Simulation summary

Calculations on trigonal MoPoO<sub>7</sub>Te (space group P3m1) with r2SCAN+D4 yield a magnetic moment of 0.00 μB/atom.
With r2SCAN, we obtain for trigonal Ti<sub>2</sub>KCO<sub>2</sub> (space group P-3m1) a magnetic moment of 0.00 μB/atom.
With PBEsol, we obtain for cubic AlPtMg<sub>2</sub> (space group F-43m) a magnetic moment of 0.00 μB/atom.
Calculations on monoclinic KGeCl<sub>2</sub>F (space group P2<sub>1</sub>/m) with r2SCAN+rVV10 yield a magnetic moment of 0.00 μB/atom.